Simulation summary

The gold-lithium pair (Au_Si–Li_i) in silicon (Si) (charge -1, spin 1/2, about C1 symmetry, nucleus: Si with 3 Si at 2.34 to 2.37 Å, 1 Au at 2.44 Å and 1 Li at 2.71 Å, with the most spin) was studied in DD-PBE0 on HSE06 geometries, where its Voronoi atomic spin population ρ equals 0.226 electrons. Mn on Al's site in α-Al2O3 in R-3c (net spin 3 μB at charge +1 and 4 μB at charge 0) was studied in DD-r2SCAN (remark: such barriers missed their lab check, and real ones can be far lower), where its height of the crossing point above the initial-state minimum in the configuration coordinate diagram, hole capture at q = 0 equals 0.71 eV and its hole capture barrier from Marcus theory (initial charge state 0) equals 0.46 eV. Within r2SCAN ΔSCF on r2SCAN+rVV10 geometries, an O atom (in C4H12NO3Si; bonded to O and Si) of the adsorbed product of the step O-SiMe2(NMe2)* + O3 → O-SiMe(NMe2)(OOOMe)* (earlier: SiMe2(NMe2)2 binds at O-H and loses NMe2 as HNMe2) on α-cristobalite SiO2(101) with 4.9 Q³ silanols/nm² (adsorbed at a surface density of 0.61 × 10¹⁴ per cm²) (remark: its lab check passed, but had no case like this; the product may have lower forms; less sure, as electrons probably drifted into a level that the hole pulls down) is found to have an EB(O 1s) (adsorbate-free surface E_vac = 0, calibrated to one experimental line) of 537.79 eV, a ΔBE(O 1s) vs. the substrate peak of -0.18 eV and an O 1s core-level shift from the substrate line (final-state part only) of -0.80 eV. Within LAK on r2SCAN geometries, SiGe (F-43m) with Mg on 6.25% of the Ge sites (1.5×10²¹ cm⁻³) (ordered alloy, periodic array of neutral dopants, at the undoped r2SCAN lattice, no spin-orbit coupling) (remark: the same calculation in HSE06 missed its lab check) is found to have a rigid-band optical mass of the undoped host at the same hole density of 0.405 m_e and a ħω_p (unscreened, undoped host in the RBA, equal hole density) of 3.16 eV. the reaction [Pb(C2O4)(H2O)2] + C2O4²⁻ ⇌ [Pb(C2O4)2]²⁻ + 2 H2O in aqueous solution (ligand, in any protonation state: oxalate) was studied in PBE0-D3(BJ)/SMD//B3LYP-D4 with no outer waters (remark: the same calculation in ωB97M-V/SMD missed its lab check; the method's mean absolute error on like measurements is 10.0 log units), where its log K for binding at 25 °C equals 8.0. Co(CO)3(NO)* → Co(CO)3* + NO* on N(CH3)2-precovered (2.6 nm⁻²) Co/Si-terminated CoSi(100) (A = 1.17 nm²) was studied in r2SCAN+rVV10//rev-vdW-DF2 (remark: the same calculation in rev-vdW-DF2 missed its lab check on clean surfaces' barriers; the layer rearranges into a higher form than its reference, and a lower one may exist; no saddle, as the path falls straight to the products; the slab's lower magnetic state isn't used), where its highest energy on the proposed pathway, relative to the vapour-phase reactant equals -2.45 eV. Within PBEsol on r2SCAN geometries, a single interstitial W atom in a-Si4O5N2 (+1 charge state, average over supercells) (remark: not checked against measurements; a learned potential made the glass; an electronic state is unsure) is found to have an Em for migration 10 Å away from the lowest-energy site of 3.17 eV. Within transition-state theory on r2SCAN+rVV10 with PBEsol's prefactor, an isolated Ru adatom on Ta(110) whose top layer contains Cr at a fraction of 1/4 (remark: not checked against measurements; the program warned about an electronic state; the added element's arrangement is assumed; the prefactor is assumed, and may be tenfold off) is found to have an adatom-surface atom exchange rate per path at 25 °C of 1.3e-09 s⁻¹, an adatom-surface atom exchange rate per path at 100 °C of 2.3e-05 s⁻¹, an adatom-surface atom exchange rate per path at 250 °C of 1.7 s⁻¹ and an adatom-surface atom exchange rate per path at 400 °C of 820 s⁻¹. An In atom (bonded to 5 O; 2.18 Å from the defect) at an O vacancy (charge +2; the missing O was bonded to 2 In and 2 Zn; nearest metals In at 2.2 Å, Zn at 2.5 Å, Zn at 2.5 Å, Zn at 2.9 Å and Zn at 3.2 Å) in In-Ga-Zn oxide (amorphous, 5:1:6 metal atomic ratio) was studied in r²SCAN (remark: not checked against measurements; a learned potential made the glass; includes a lasting rearrangement of the glass; without the cell's charged background, about 0.2 eV higher per unit of positive charge; with the core hole its sign may differ), where its initial-state chemical shift of the In 1s binding energy from its mean in the defect-free film equals 0.56 eV and its In 1s binding energy shift in the initial-state approximation, relative to the same atom without the defect equals 0.39 eV. Within RPBE on r2SCAN geometries, vacancy-mediated cadmium diffusion in dititanium nitride (Ti2N) in P4_2/mnm (Ti-site substitutional–vacancy pair, vacancy also on the Ti site) (remark: not checked against measurements; the host rearranges differently round the pair and the lone vacancy) is found to have a binding energy of the solute–vacancy pair (positive values mean binding) of 1.06 eV. Within binary-encounter-Bethe (BEB) theory on G0W0 levels//ωB97X-D3(BJ), gaseous MeN=CH2 (name: N-methylmethanimine) (remark: not checked against measurements) is found to have a total electron-impact ionization cross section Q_ion(12 eV) of 0.234 Å², a total electron-impact ionization cross section Q_ion(15 eV) of 0.876 Å², a total electron-impact ionization cross section Q_ion(20 eV) of 2.45 Å², a total electron-impact ionization cross section Q_ion(30 eV) of 4.97 Å², a total electron-impact ionization cross section Q_ion(50 eV) of 7.14 Å² and a total electron-impact ionization cross section Q_ion(70 eV) of 7.65 Å². Within DD-PBE0 on HSE06 geometries, yttrium substituting for zirconium (YZr) in baddeleyite (zirconia) (charge 0, spin 1/2, about C1 symmetry, nucleus: O with 3 Zr at 2.06 to 2.18 Å, 2.68 Å from the atom with the most spin) (remark: a lower, rearranged state exists; the sign means little, as η is near 1) is found to have an e²qQ/h for ¹⁷O of 0.98 MHz.